Calculated properties

formula & space group & method & remark & ΔHf [eV atom⁻¹] \\
\hline
SrLuF5 & Immm & PET-MAD-S 1.6 (machine-learned potential) & - & -4.24 \\
VW3S7Te & P3m1 & r2SCAN meta-GGA & doubtful: it includes the strain energy of another functional's geometry & -0.79 \\
V3SnGe5 & C2 & r2SCAN meta-GGA & - & -0.04 \\
Ge7S5Se2 & C2/m & DFT (PBEsol) & - & -0.27 \\